First-principles data

r²SCAN predicts that Y2CrTcSi2C [Cm] has a volume per atom of 16.7 Å^3/atom.
r²SCAN predicts that Sn3Ir4MgSr2 [P-4m2] has a volume per atom of 21.8 Å^3/atom.
r²SCAN gives Al2Mn5B2 [Cmce] a volume per atom of 11.4 Å^3/atom.
r2SCAN+rVV10 gives CsRb2Np3S8 [R3m] a volume per atom of 33.1 Å^3/atom.
r²SCAN predicts that Ni15NbSb4 [P4/mmm] has a volume per atom of 12.5 Å^3/atom.
r2SCAN+rVV10 gives LuKGeSe3 [P21/m] a volume per atom of 28.1 Å^3/atom.
r2SCAN+rVV10 gives MnN2H4F2 [C2/m] a volume per atom of 7.9 Å^3/atom.
r²SCAN predicts that BaP2TeO8 [R32] has a volume per atom of 13.8 Å^3/atom.
r²SCAN predicts that Hf2ZrMo [P4/mmm] has a volume per atom of 20.6 Å^3/atom.
r²SCAN predicts that Y2AsSe [P4/mmm] has a volume per atom of 24.2 Å^3/atom.
r²SCAN predicts that Fe3Mg2Ge4 [Fmmm] has a volume per atom of 15.7 Å^3/atom.
r²SCAN gives Ga2Ni4Y2Ca [C2/m] a volume per atom of 17.9 Å^3/atom.